Computed values

Nb₃Al₂C(110)/cubic BN(110) interface | r2SCAN+rVV10 with HSE06 band edges (remark: this method failed a lab check: a barrier's change between two metals on one substrate) | electron barrier 2.85 eV | hole barrier 2.94 eV
Ti(10-10)/Te(10-10) interface | r2SCAN+rVV10 with HSE06 band edges (remark: this method failed a lab check: a barrier's change between two metals on one substrate) | electron barrier 0.32 eV | hole barrier 0.09 eV
Co₂Si(001)/AlInP₂(100) [zincblende (110)] interface | r2SCAN+rVV10 with HSE06 band edges (remark: this method failed a lab check: a barrier's change between two metals on one substrate) | electron barrier 1.18 eV | hole barrier 1.01 eV
interface between Fe₃Pt and Si(100) | r2SCAN with HSE06 band edges (remark: this method failed its lab check) | electron barrier 0.50 eV | hole barrier 0.62 eV